DFT results

cubic Sr3PBr3 [Pm-3m] by HSE => E_form -2.02 eV/atom
rhombohedral Cu2MoBr6 [R-3] by HSE06+D3(BJ) => magnetization M 0.22 μ_B/atom
trigonal AuSnSb [P3m1] by SevenNet-l3i5 (machine-learned potential) => E_form -0.09 eV/atom
Mo2AsP [Pmn21] by LDA (remark: doubtful: it includes the strain energy of another functional's geometry) => E_form -0.45 eV/atom
rhombohedral Y2PtAl3 [R-3m] by MACE-MPA-0 (machine-learned potential) => elastic stiffness coefficient c44 60.45 GPa, Poisson's ratio νH in the Hill approximation 0.241, polycrystalline longitudinal sound velocity 5.149 km/s, transverse sound velocity vt of the polycrystalline aggregate 3.006 km/s, θD^el 368.7 K
Ca4ClF3At4 [I-42m] by rVV10 => average volume per atom 27.5 Å³/atom
BiAlPAs [Cc] by r²SCAN (remark: doubtful) => computed minimum direct energy gap 0.927 eV
monoclinic BeZnSe2 [Cm] by r²SCAN => static dielectric constant 8.6
monoclinic Hf3Se4Te2 [C2/m], -4.5% biaxial strain in the (100) plane, other dimensions held by optB88-vdW => computed band gap 0.00 eV
tetragonal ordered Ba0.5Sr0.5In0.75Ga0.25Al [I4mm] by r²SCAN => E_form -0.42 eV/atom
Zr3TiAg4In4 [P-43m] by HSE => computed band gap 0.15 eV
tetragonal Ti2Mo2N3 [I4/mmm] by HSE => incompressibility 321 GPa